Task: estimate the HSE06+BSE result for CsSr2F5 (I4/mmm).
Answer: ground-state direct-exciton binding energy 1.338 eV, optical gap (lowest bright exciton) 6.585 eV and BSE refractive index at 589 nm 1.541

Task: estimate the HSE06 result for CsRb2NbSe3Te (Cm) (+1% uniaxial strain along [010]).
Answer: lowest optical phonon frequency at Γ (imaginary shown as negative) 25.90 cm^-1

Task: estimate the vdW-DF-cx result for IrAl3 (Cmcm).
Answer: electronic DOS in a window of about ±0.2 eV centered on the Fermi energy 0.222 states/eV per atom

Task: estimate the TM result for Sc2RuPd (Fm-3m).
Answer: volume 16.8 Å^3/atom